triclinic TiAlBr5Cl (P1, No. 1) | GGA-PBEsol | computed energy gap 0.0 eV
Mg4Ag5Sn (P4/mmm), (110) surface, 7.2 Å film | GGA-PBEsol | computed energy gap 0.0 eV
MgCd2Hg2Te5 (Imm2), (100) surface, 9.2 Å film | HSE12s | computed energy gap 1.9 eV
K2VBr6 (Fm-3m), (111) surface, 11.7 Å film | HSE (remark: doubtful) | computed energy gap 1.7 eV
tetragonal CeRh2Ge2 (100) (I4/mmm, No. 139), 4.1 Å film | HSE | computed energy gap 0.0 eV
SrFeCoSi2 (I-4m2), (100) surface, 7.9 Å film | HSE | computed energy gap 0.0 eV
orthorhombic ordered Cu2ZnSn0.5Ge0.5Se4 (Amm2, No. 38) | vdW-DF | computed energy gap 0.0 eV
orthorhombic Ti3B3N (001) (Cmcm, No. 63), 7.5 Å film | HISS | computed energy gap 0.0 eV
Ag3In2Sn2 (C2/m) | HSE | computed energy gap 0.0 eV
monoclinic Cs2CdAsH (100) (P21/m, No. 11), 14.5 Å film | HSE | computed energy gap 1.6 eV
BaAg2GaGe, (100) film, about 9 Å thick (on the ordered crystal's own axes) | HSE | computed energy gap 0.0 eV
YAuSi (Pnma), (001) surface, 3.9 Å film | HSE | computed energy gap 0.0 eV
monoclinic Ga6Te4SeS (Cm, No. 8), sheet, 2 layers | rev-vdW-DF2 | computed energy gap 1.3 eV
ScW (P4/nmm), (001) surface, 7.5 Å film | HSE | computed energy gap 0.0 eV
YPt2Ni3 (P6/mmm) | HSE | computed energy gap 0.0 eV
tetragonal ordered Mg0.4Zn0.6Se (100) (I-4m2, No. 119), 4.1 Å film | HSE | computed energy gap 3.6 eV
orthorhombic Mn2HfWO8 (Cmmm, No. 65) | r²SCAN (remark: not the ground state) | computed energy gap 0.6 eV
Sr2Ag2Ge, (010) film, about 12 Å thick (on the ordered crystal's own axes) | HSE | computed energy gap 0.0 eV
rhombohedral VTa2NbC4 (11-20) (R3m, No. 160), 6.2 Å film | HISS | computed energy gap 0.0 eV
Cd2HgSSeTe (C2) | PBE0 | computed energy gap 1.5 eV
hexagonal Ca3Mg3In2Ga (P-62m, No. 189) | HSE | computed energy gap 0.0 eV
orthorhombic In2SnO5 (001) (Cmcm, No. 63), 10.5 Å film | HSE | computed energy gap 3.0 eV
LiAgC2 (P-6m2) | HISS | computed energy gap 2.6 eV
tetragonal FePt3 (100) (I4/mmm, No. 139), 3.9 Å film | PBEsol+DMFT | computed energy gap 0.0 eV